DFT results

r2SCAN gives the (01-12) surface plane of CaZrO3 (calcium zirconium oxide) [#161] an E_surf of 1.43 J/m2.

r²SCAN+rVV10 predicts that the Pb2SbI (0001) surface [#166] has an E_surf of 0.34 J/m2.

r2SCAN gives the Zr2IrZn (211) surface [#225] an E_surf of 1.50 J/m2.

r²SCAN+rVV10 predicts that the BaSrLaBiO6 (1-10) surface [#2] has an E_surf of 1.09 J/m2.

r2SCAN gives the (10-11) surface of Sr3ZnNb2O9 [P-3m1] an E_surf of 1.07 J/m2.

r2SCAN gives the (100) surface of Ni3Sn [Pmmn] (no spin) an E_surf of 1.58 J/m2.

r²SCAN+rVV10 gives the ordered Sn0.75Si0.25 (111) surface [#115] an E_surf of 0.87 J/m2.

PBEsol gives the Ta2V3Mn (20-25) surface [#166] (treated as non-magnetic) an E_surf of 3.53 J/m2.